{"compound": "Lu2S3", "space_group": "Pnma", "method": "rev-vdW-DF2", "hole mass (harmonic mean over directions) [m_e]": 0.530}
{"compound": "PbZnS2", "space_group": "P3m1", "method": "r2SCAN", "hole mass (harmonic mean over directions) [m_e]": 0.604}